Computed values

Sb-doped Σ5 (310)[001] symmetric tilt grain boundary of bcc Mo, one solute atom per 0.78 nm² | r2SCAN (remark: this method missed its lab check) | segregation energy at the preferred site with respect to the substitutional position in bulk Mo (negative = exothermic) -0.81 eV